First-principles data

PET-OMAD-S (machine-learned potential) predicts that Cu₄Ge₂SeSTe₄ (Cm) has a transverse speed of sound in a polycrystal of 1.852 km/s and an elastic Debye temperature of 215.0 K.

MACE-MPA-0+D3(BJ) (machine-learned potential) gives Hg₂SnGeAs₃P (P1) a transverse speed of sound in a polycrystal of 1.409 km/s and an elastic Debye temperature of 160.3 K.

PET-OMat-S (machine-learned potential) gives Mo12CoIr3 (Fm-3) a transverse speed of sound in a polycrystal of 2.623 km/s and an elastic Debye temperature of 354.5 K.

MACE-MPA-0 (machine-learned potential) predicts that Sc₈Te₃S₅Se₂ (P1) has a transverse speed of sound in a polycrystal of 2.917 km/s and an elastic Debye temperature of 340.9 K.